Sb3Te7 (P-3m1)
functional: r2SCAN+rVV10
volume per atom: 32.8 Å^3/atom

monoclinic YScMnNiIr (P2/c)
functional: r2SCAN
volume per atom: 18.3 Å^3/atom